Calculated properties

When Li2NiBr5 in Cm (-0.8% biaxial strain in the (010) plane) is calculated with PBEsol, the net magnetic moment μ is 0.0 μB/atom. When ordered Ga0.8Al0.2As in I-4 (+0.5% biaxial strain in the (001) plane) is calculated with SCAN, the harmonic mean of the directional hole effective masses is 0.152 m0, the ΔE vs. the undeformed cell is 0.411 meV/atom and the average in-plane stress (tensile positive) is 0.599 GPa. When A15 trivanadium silicide in Pm-3n (-1.5% uniaxial strain along [111]) is calculated with PBEsol+DMFT, the maximum long-time d-shell magnetic moment in the paramagnetic phase is 0.297 Bohr magnetons, the maximum short-time (τ = 0) d-shell moment is 1.870 Bohr magnetons and the mass enhancement factor is 1.302. We ran r2SCAN+D3(BJ) on Si2CO6 in C2 and found that its cell volume per atom is 10 Å³/atom. We ran DD-RSH-CAM on SrMnTeO6 in P312 and found that its highest spin magnetic moment among all atomic sites is 3.265 Bohr magnetons. When Cu3In in Pmmn is calculated with HSE06, the cell volume per atom is 14 Å³/atom. When CrAg3 in I4/mmm is calculated with r2SCAN, the electronic density of states near the Fermi level (within about 0.2 eV) is 0.344 states/eV per atom, the DOS spin polarization near EF is 7.59 % and the highest spin magnetic moment among all atomic sites is 4.068 Bohr magnetons. When Lu2CoCuO6 in R-3 (on the lattice of La2CoCuO6) is calculated with HSE06, the net magnetic moment μ is 0.2 μB/atom.